A neutral As interstitial in RuMgAs [Pnma] (24-atom cell) was studied in r²SCAN+D3(BJ)-ATM, where its density of states within about 0.4 eV of the Fermi level equals 0.349 states/eV per atom.
Substitutional Ga on the Al site in MnAl (manganese aluminum) [P4/mmm] (10% Ga) was studied in HSE06 hybrid DFT, where its density of states within about 0.4 eV of the Fermi level equals 0.392 states/eV per atom, its spin polarisation near the Fermi level equals -38.10 %, its net spin moment of the cell equals 36.58 μB and its largest spin moment on one atom equals 3.927 μB.
Within DFT (PBEsol), a neutral Co vacancy defect in Zn2CoMn [P4mm] (32-atom cell) (remark: doubtful: it relaxed to a cell whose proportions differ from the given one's by over 8%) is found to have a density of states within about 0.4 eV of the Fermi level of 0.627 states/eV per atom, a net spin moment of the cell of 0.001 μB and a largest spin moment on one atom of 2.426 μB.
Within r²SCAN+SOC, Ag substituting for Pd in Ca2PtPdSn4 [Amm2] (1 in 4) is found to have a density of states within about 0.4 eV of the Fermi level of 0.311 states/eV per atom.
Substitutional Sc on the Mo site (site 1 of 2) in V2Mo2S7Se [P3m1] (1 in 6) was studied in HSE06+D3(BJ), where its density of states within about 0.4 eV of the Fermi level equals 0.106 states/eV per atom, its spin polarisation near the Fermi level equals 1.73 %, its net spin moment of the cell equals 6.054 μB and its largest spin moment on one atom equals 1.051 μB.
Within HISS, substitutional Ti on the Zr site (site 1 of 2) in AlInZr2 [I-4m2] (1 in 18) is found to have a density of states within about 0.4 eV of the Fermi level of 0.345 states/eV per atom.
A neutral Hf vacancy (next to 6 Hf, 4 Ir and 4 Zn) in Hf4IrZn3 [Pmmm] (32-atom cell) was studied in r2SCAN meta-GGA, where its density of states within about 0.4 eV of the Fermi level equals 0.487 states/eV per atom.
Substitutional Y on the Ba site in Ga2PtBa [R-3m] (1 in 8) was studied in r2SCAN meta-GGA, where its density of states within about 0.4 eV of the Fermi level equals 0.617 states/eV per atom.
LaZnSi [P63/mmc] was studied in DFT (PBEsol), where its density of states within about 0.4 eV of the Fermi level equals 0.623 states/eV per atom.
Within DFT (PBEsol), a neutral Te-on-Pt antisite in Pd2PtTe3Se3 [P3m1] (36-atom cell) is found to have a density of states within about 0.4 eV of the Fermi level of 0.418 states/eV per atom.
A neutral Ge vacancy (next to 2 Ge and 2 Si) in Ge3Si8C [Cm] (36-atom cell) was studied in DFT (PBEsol), where its density of states within about 0.4 eV of the Fermi level equals 0.143 states/eV per atom.
CoRhP [P4/nmm] was studied in DFT-LDA, where its density of states within about 0.4 eV of the Fermi level equals 0.868 states/eV per atom.
Within HSE06 hybrid DFT, InTa4C2As [P-6m2] is found to have a density of states within about 0.4 eV of the Fermi level of 0.315 states/eV per atom.
Within mBEEF, HfNi4Si2 [P42/mnm] is found to have a density of states within about 0.4 eV of the Fermi level of 0.719 states/eV per atom.
Substitutional Ag on the Pt site in PdPt6CaSr2B2 [C2/m] (1 in 18) was studied in r²SCAN+D3(BJ)-ATM, where its density of states within about 0.4 eV of the Fermi level equals 0.241 states/eV per atom.
Within GAM, substitutional In on the Au site (next to 10 Ag and 2 Au) in Ag7Au3 [P-1] (1 in 9) is found to have a density of states within about 0.4 eV of the Fermi level of 0.256 states/eV per atom.
Within HSE12, Sc4AsS2 [P21/m] is found to have a density of states within about 0.4 eV of the Fermi level of 0.376 states/eV per atom.
Ca2Zn7Ga [P-4m2] was studied in HSE06 hybrid DFT, where its density of states within about 0.4 eV of the Fermi level equals 0.384 states/eV per atom.
Within MS2, substitutional Se on the B site in KB6 (potassium hexaboride) [Pm-3m] (1 in 24) is found to have a density of states within about 0.4 eV of the Fermi level of 0.112 states/eV per atom.
Within HSE12s, a neutral Ga-on-Pd antisite (next to 2 Ga, 2 Ge and 8 Pd) in Ga2Pd8Ge [Immm] (33-atom cell) is found to have a density of states within about 0.4 eV of the Fermi level of 0.257 states/eV per atom.
GeSi7C2 [Cm] was studied in r2SCAN meta-GGA, where its density of states within about 0.4 eV of the Fermi level equals 0.073 states/eV per atom.
Mo3TaSe7Cl [P1] (middle pair) was studied in r2SCAN meta-GGA, where its density of states within about 0.4 eV of the Fermi level equals 0.466 states/eV per atom.
Within DFT (PBEsol), a neutral Ag vacancy defect (14-fold site) in Ag3Pd4Te [I4/mmm] (32-atom cell) is found to have a density of states within about 0.4 eV of the Fermi level of 0.453 states/eV per atom.
Al5InBa5 [P-6m2] was studied in DFT (PBEsol), where its density of states within about 0.4 eV of the Fermi level equals 0.661 states/eV per atom.
Within HSE06 hybrid DFT, a neutral Al-on-Fe antisite (site 2 of 4) in AlFe8Ti3 [P3m1] (36-atom cell) (remark: doubtful) is found to have a density of states within about 0.4 eV of the Fermi level of 0.356 states/eV per atom, a spin polarisation near the Fermi level of -12.11 %, a net spin moment of the cell of 45 μB and a largest spin moment on one atom of 2.797 μB.
BiY4As2Se [P2/m] was studied in r²SCAN+SOC, where its density of states within about 0.4 eV of the Fermi level equals 0.271 states/eV per atom.
Substitutional I on the Se site (site 6 of 6) in TaSnTiSe6 [P3m1] (1 in 24) was studied in DFT-LDA, where its density of states within about 0.4 eV of the Fermi level equals 0.390 states/eV per atom.
A neutral Te vacancy (next to 1 Mn and 2 Ti) in a sheet of Ti2MnTe6 (27-atom cell) was studied in DFT-LDA, where its density of states within about 0.4 eV of the Fermi level equals 0.610 states/eV per atom, its spin polarisation near the Fermi level equals -19.86 %, its net spin moment of the cell equals 8.006 μB and its largest spin moment on one atom equals 2.900 μB.
Within HISS, Pt4Pd4Fe [C2/m] is found to have a density of states within about 0.4 eV of the Fermi level of 0.493 states/eV per atom, a spin polarisation near the Fermi level of -57.31 % and a largest spin moment on one atom of 3.816 μB.
Within r²SCAN+SOC, a neutral Au vacancy defect (3-fold site) in Au6Sr2Ge3 [P31m] (33-atom cell) is found to have a density of states within about 0.4 eV of the Fermi level of 0.391 states/eV per atom.
Substitutional N on the S site in Sn2Pd3S2 [I213] (1 in 8) was studied in r²SCAN+SOC, where its density of states within about 0.4 eV of the Fermi level equals 0.323 states/eV per atom.
A neutral H interstitial in NbPdGe [P-62m] (27-atom cell) was studied in optB88-vdW, where its density of states within about 0.4 eV of the Fermi level equals 0.681 states/eV per atom.